Simulation summary

When tetragonal ZnP₂ is calculated with r2SCAN+rVV10, the ΔH_f is -0.31 eV per atom. Measurements on it find a formation enthalpy of -101.7 kJ/mol (tetragonal, 298 K).
We ran r2SCAN on NaRh₆As₄ [P-6m2] and found that its ΔH_f is -0.57 eV per atom.
We ran r2SCAN on Sc₃Ni₄Si₄ [Immm] and found that its ΔH_f is -0.86 eV per atom.
We ran r2SCAN on SrLaFeRuO₆ [Pc] and found that its ΔH_f is -2.42 eV per atom.
We ran HSE06 on Ba₂Ca₂Sb₂O [I4/mmm] and found that its ΔH_f is -1.78 eV per atom.
We ran HSE06+D3 on ilmenite NaSbO₃ [R-3] and found that its ΔH_f is -1.73 eV per atom.
When Pd₄Zn₉ [I-42m] is calculated with r2SCAN, the ΔH_f is -0.37 eV per atom.
We ran r2SCAN on WZnAl₂ [I-4m2] and found that its ΔH_f is -0.12 eV per atom.
When CsFe₂As₂ [I4/mmm] is calculated with r2SCAN, the ΔH_f is -0.41 eV per atom.
When ZrMoN2 [Pnma] is calculated with r2SCAN+rVV10, the ΔH_f is -1.36 eV per atom.
We ran r2SCAN on Ti₅Re₄Al [R-3m] and found that its ΔH_f is -0.49 eV per atom.
When ScSnO [P4/nmm] is calculated with r2SCAN, the ΔH_f is -2.20 eV per atom.
We ran r2SCAN+rVV10 on Rh₃P₂ [P-4m2] and found that its ΔH_f is -0.76 eV per atom.
When Zr₂Co₃Ga [P6₃/mmc] is calculated with r2SCAN, the ΔH_f is -0.35 eV per atom.
We ran r2SCAN on Ge₂Te₃ [C2] and found that its ΔH_f is -0.05 eV per atom.
When Mg14CdZnO16 [I4/mmm] is calculated with HSE06, the ΔH_f is -2.58 eV per atom.